Calculated properties

compound, symmetry, theory, result
ScAl₃N₄ (scandium aluminum nitride), Cm, DFT-PBEsol, mean distance from Al to its 4 nearest neighbours 1.920 Å; mean distance from Sc to its 4 nearest neighbours 2.035 Å
AlB₃N₄, Cm, DFT-PBEsol, mean distance from Al to its 4 nearest neighbours 1.784 Å; mean distance from B to its 4 nearest neighbours 1.619 Å